MoTaC$_{2}$ (P$\bar{6}$m2), 1 + 1 superlattice | rSCAN | DOS within ~0.4 eV of E$_{F}$: 0.500 states/eV per atom
PtPdV$_{6}$ (P$\bar{4}$m2), 2 + 2 superlattice | PBEsol | DOS within ~0.4 eV of E$_{F}$: 1.256 states/eV per atom | Voigt–Reuss–Hill shear modulus: 95.96 GPa | VRH Young's modulus: 252.4 GPa | ν$_{VRH}$: 0.315 | polycrystalline longitudinal elastic wave velocity v$_{l}$: 6.152 km s⁻¹ | v$_{t}$ (polycrystal): 3.196 km s⁻¹